DFT results

olivine-type lithium nickel phosphate by vdW-DF3-opt2 → formation energy -1.99 eV per atom
CrF2 (P21/c) by r²SCAN+rVV10 → formation energy -2.71 eV per atom [experimental value: formation enthalpy = -762 kJ/mol (298 K)]
beta-Ag2Te (P21/c) by PBE0 → formation energy -0.17 eV per atom [experimental value: formation enthalpy = -36 kJ/mol (monoclinic, 298 K)]
copper cobalt tin sulfide (I-42m, #121) by GGA-PBE → formation energy -0.33 eV per atom
InTi2C (P6_3/mmc, #194) by GGA-PBE → formation energy -0.69 eV per atom
sodium indate (R-3m, #166) by HSE → formation energy -1.68 eV per atom
RhSi (P21/c) by HSE → formation energy -1.00 eV per atom [experimental value: RhSi (P213): formation enthalpy = -122.17 kJ/mol]
Heusler SnNbNi2 by PBE0 → formation energy -0.30 eV per atom